Simulation summary

[DFT-HSE06] CaZn2MnF8 [I-4]: optical permittivity ε_opt = 2.28, index of refraction (n) = 1.51, optical anisotropy Δn = 0.010, R (below Eg) = 0.041, electronic polarizability = 10.3 Å³ per formula unit
[DFT-r2SCAN] La₅PtSe₄ [I4/mmm, No. 139]: intraband plasma frequency Ωp = 3.0 eV, vF,rms = 0.42 ×10⁶ m/s, N(EF) for both spins = 0.56 per eV per atom, λ = 0.49, transport electron-phonon coupling constant = 0.51, phonon energy at which the cumulative transport electron-phonon coupling reaches half its total = 8.9 meV
[DFT-r2SCAN] Y₃MnAlS₇ [P6₃, No. 173] (remark: without LO-TO splitting): highest optical phonon frequency at Γ = 481 cm-1
[DFT-r2SCAN] Sc₂RuSi₂ [C2/m, No. 12]: bulk resistivity at room temperature = 110 micro-ohm cm